Mg-alloyed rock-salt CaO containing 4 Mg in place of Ca per 16 formula units, single quasirandom atomic arrangement, relaxed to σ_ij = 0 by r2SCAN+rVV10 (remark: not checked against measurements) => total energy minus that of 0.75 rock-salt CaO + 0.25 rock-salt MgO 158.2 meV per formula unit